When β-ZrSi (Cmcm) ([010] axis strained uniaxially by +1.2%) is calculated with DFT-r2SCAN, the longest distance from Zr to its first shell of neighbours is 2.931 Å and the mean transverse strain is -0.220 %.
When orthorhombic magnesium zirconium nitride MgZr3N (Pmmm) (-3.6% biaxial strain parallel to (100)) is calculated with DFT-r2SCAN, the longest distance from Zr to its first shell of neighbours is 2.260 Å and the strain normal to the (100) plane is 1.862 %.
When monoclinic barium yttrium zirconium oxide Ba2YZrO6 (C2/m) (-2.4% biaxial strain parallel to (001)) is calculated with DFT-r2SCAN, the longest distance from Zr to its first shell of neighbours is 2.095 Å and the strain normal to the (001) plane is 2.202 %.
When orthorhombic Zr4CN (Cmmm) is calculated with DFT-r2SCAN, the longest distance from Zr to its first shell of neighbours is 2.303 Å.
We ran DFT-r2SCAN on orthorhombic intermetallic Hf2ZrGa3 (Cmmm) (+1.5% biaxial strain parallel to (001)) and found that its longest distance from Zr to its first shell of neighbours is 3.059 Å and its strain normal to the (001) plane is -1.411 %.
We ran r2SCAN+D3(BJ) on monoclinic zirconium sulfide ZrS3 (P2_1/m) ([100] axis strained uniaxially by +0.75%) and found that its longest distance from Zr to its first shell of neighbours is 2.735 Å and its mean transverse strain is -0.098 %.
We ran DFT-r2SCAN on orthorhombic Zr2Ta2SiGe (Imma) and found that its longest distance from Zr to its first shell of neighbours is 2.828 Å.